{"formula": "MnIrSi", "sg": "P-62m", "xc": "DFT (r2SCAN)", "max. atomic moment [μB]": 3.78, "Js [T]": 1.09, "absolute spin polarisation at the Fermi level [%]": 38, "energetic preference for ferromagnetism over the lowest-lying alternative ordering [meV per magnetic atom]": 14, "experimental value": "MnIrSi (Pnma): ordered moment 3.8 μB (for Mn, non-collinear cycloidal magnetic structure, neutron scattering)"}
{"formula": "NaInTe2", "sg": "I-42d", "xc": "r²SCAN+rVV10", "shear modulus G [GPa]": 5, "Young's modulus (Y) [GPa]": 14}
{"formula": "BaTeO2(SO4)", "sg": "P1", "xc": "DFT (r2SCAN)", "E_f [eV/atom]": -1.89}
{"formula": "Zn2VO(AsO4)2", "sg": "Cc", "xc": "r²SCAN+U+rVV10", "E_f [eV/atom]": -1.70}
{"formula": "Ti4B2C3", "sg": "P-3m1", "case": "no spin", "xc": "DFT (r2SCAN)", "E_f [eV/atom]": -1.02}
{"formula": "AlPO4 (aluminum phosphate)", "sg": "P-6", "xc": "hybrid DFT (HSE06)", "calculated direct gap Eg^dir [eV]": 6.08}
{"formula": "(001)-oriented Ba5PbNb2S10 surface", "sg": "Fmm2", "xc": "DFT (r2SCAN)", "surface energy [J/m^2]": 0.41}
{"formula": "NiPtGeO5", "sg": "P-1", "xc": "r²SCAN+U", "max. atomic moment [μB]": 1.69, "Js [T]": 0.00, "energetic preference for ferromagnetism over the lowest-lying alternative ordering [meV per magnetic atom]": -2}